Ta2VMn3 (space group P4/mmm) was studied in r2SCAN, where its mean net atomic charge of Ta from Bader analysis equals 0.72 e, its mean net atomic charge of V from Bader analysis equals 0.83 e and its mean net atomic charge of Mn from Bader analysis equals -0.75 e.
Within r2SCAN+rVV10, SnZrTe$_{3}$ (space group Pnma) is found to have a mean net atomic charge of Zr from Bader analysis of 1.79 e, a mean net atomic charge of Sn from Bader analysis of 0.68 e and a mean net atomic charge of Te from Bader analysis of -0.82 e.
Within r2SCAN, Cr9Ru4 (space group R-3m) is found to have a mean net atomic charge of Cr from Bader analysis of 0.32 e and a mean net atomic charge of Ru from Bader analysis of -0.71 e.
La3RuBi (space group Pnma) was studied in r2SCAN+rVV10, where its mean net atomic charge of La from Bader analysis equals 1.16 e, its mean net atomic charge of Ru from Bader analysis equals -1.87 e and its mean net atomic charge of Bi from Bader analysis equals -1.63 e.
GaCuRbF$_{6}$ (space group C2) was studied in r2SCAN+U, where its mean net atomic charge of Rb from Bader analysis equals 0.94 e, its mean net atomic charge of Cu from Bader analysis equals 1.44 e, its mean net atomic charge of Ga from Bader analysis equals 2.19 e and its mean net atomic charge of F from Bader analysis equals -0.76 e.
Ga$_{4}$Sc$_{3}$La (space group Pmma) was studied in r2SCAN, where its mean net atomic charge of La from Bader analysis equals 1.07 e, its mean net atomic charge of Sc from Bader analysis equals 1.37 e and its mean net atomic charge of Ga from Bader analysis equals -1.30 e.
Within r2SCAN+rVV10, PaMnKSe$_{4}$ (space group P2$_{1}$/m) is found to have a mean net atomic charge of K from Bader analysis of 0.84 e, a mean net atomic charge of Mn from Bader analysis of 1.04 e, a mean net atomic charge of Pa from Bader analysis of 2.15 e and a mean net atomic charge of Se from Bader analysis of -1.01 e.
AgCu$_{10}$La (space group Pmmm) was studied in r2SCAN, where its mean net atomic charge of La from Bader analysis equals 1.49 e, its mean net atomic charge of Cu from Bader analysis equals -0.15 e and its mean net atomic charge of Ag from Bader analysis equals 0.05 e.
Within r2SCAN, Zn$_{5}$Pd$_{6}$Zr (space group Cmmm) is found to have a mean net atomic charge of Zr from Bader analysis of 1.75 e, a mean net atomic charge of Pd from Bader analysis of -0.60 e and a mean net atomic charge of Zn from Bader analysis of 0.37 e.
Cd$_{4}$Te$_{3}$S (space group Pmn2$_{1}$) was studied in r2SCAN+rVV10, where its mean net atomic charge of Cd from Bader analysis equals 0.70 e, its mean net atomic charge of Te from Bader analysis equals -0.62 e and its mean net atomic charge of S from Bader analysis equals -0.92 e.
Within r2SCAN, ReK$_{3}$F$_{8}$ (space group P6$_{3}$mc) is found to have a mean net atomic charge of K from Bader analysis of 0.90 e, a mean net atomic charge of Re from Bader analysis of 2.90 e and a mean net atomic charge of F from Bader analysis of -0.70 e.
InAu$_{2}$Ba (space group Pnma) was studied in r2SCAN, where its mean net atomic charge of Ba from Bader analysis equals 1.34 e, its mean net atomic charge of Au from Bader analysis equals -0.88 e and its mean net atomic charge of In from Bader analysis equals 0.43 e.
Within r2SCAN, Zn3(BO3)2 (space group P-1) is found to have a mean net atomic charge of Zn from Bader analysis of 1.37 e, a mean net atomic charge of B from Bader analysis of 2.42 e and a mean net atomic charge of O from Bader analysis of -1.49 e.
TcNaRbBr$_{6}$ (space group P$\bar{3}$1c) was studied in r2SCAN+rVV10, where its mean net atomic charge of Rb from Bader analysis equals 0.86 e, its mean net atomic charge of Na from Bader analysis equals 0.87 e, its mean net atomic charge of Tc from Bader analysis equals 1.46 e and its mean net atomic charge of Br from Bader analysis equals -0.53 e.
Ga$_{3}$LiK$_{2}$F$_{12}$ (space group R$\bar{3}$m) was studied in r2SCAN, where its mean net atomic charge of K from Bader analysis equals 0.94 e, its mean net atomic charge of Li from Bader analysis equals 0.92 e, its mean net atomic charge of Ga from Bader analysis equals 2.21 e and its mean net atomic charge of F from Bader analysis equals -0.78 e.
SrAgZn2F8 (space group I-4) was studied in r2SCAN, where its mean net atomic charge of Ag from Bader analysis equals 1.32 e, its mean net atomic charge of Sr from Bader analysis equals 1.73 e, its mean net atomic charge of Zn from Bader analysis equals 1.50 e and its mean net atomic charge of F from Bader analysis equals -0.76 e.